When a free-standing 1.25 nm diameter [100] nanowire of NbAs in I41md (24 atoms per repeat, as Nb12As12, 300 K, current along the wire) is calculated with PBEsol + non-self-consistent spin-orbit coupling on rescaled r²SCAN geometries (remark: not checked against measurements; partly reconstructed from the ideal cut; functionals differ widely on its moments; its moments gain little, and may vanish with more k-points), the ballistic conductance for a Fermi level shift of -0.2 eV is 4.37 G₀, the ballistic conductance for a Fermi level shift of -0.1 eV is 2.92 G₀, the ballistic conductance for a Fermi level shift of +0.1 eV is 2.70 G₀ and the ballistic conductance for a Fermi level shift of +0.2 eV is 2.66 G₀.